Simulation summary

Q: What does r²SCAN+rVV10 give for a surface O atom (bonded to 2 Al, and to Si of the adsorbate; 0.1 Å above the adsorbate-free surface's top heavy atom; one of 2 alike) beside the adsorbed product of the step O-H* + O-SiHCl2* → (O)2SiHCl* + HCl (earlier: SiHCl3 binds at O-H and loses Cl as HCl) on hydroxyl-covered (0001) face of alpha-Al2O3 bearing 15.3 bridged OH groups per square nanometre (coverage 0.73 per nm²) (remark: the product may have lower forms)?
A: The smallest bond length d(O–Al) is 1.82 Å, the longest O-Al bond distance is 2.06 Å and the O(surface)-Si(adsorbate) bond distance is 1.62 Å.